Simulation summary

When the (100) surface of HfFeP (Pnma) (12.4 Å film) is calculated with PBEsol, the WF is 4.81 eV. When the (100) surface of FeCo3Pd3 (Imm2) (4.0 Å film) is calculated with LDA, the WF is 4.51 eV. We ran GAM on the (001) surface of V3Cu2 (I4/mmm) (20.6 Å film) and found that its WF is 4.39 eV. When a (010) slab of Sc2PtPdGa4 intermetallic (approximately 8 Å thick, indexed in the ordered unit cell, with Sn on the outermost Ga sites) is calculated with PBEsol, the WF is 4.12 eV. We ran r2SCAN on a (001) slab of TiCo intermetallic (Cmcm, no. 63) (6.0 Å thin film) and found that its WF is 4.34 eV. We ran r2SCAN on a (10-11) slab of calcium selenide Ca4Se3 (R-3m, no. 166) (10.6 Å thin film) and found that its WF is 3.80 eV. When a (100) slab of TiCoPtGa intermetallic (≈10 Å thick, Ga → Al substitution at the outermost Ga sites) is calculated with r2SCAN, the WF is 4.35 eV. When a (001) slab of PtCu intermetallic (I41/amd, no. 141) (9.5 Å thin film) is calculated with TM, the WF is 5.39 eV.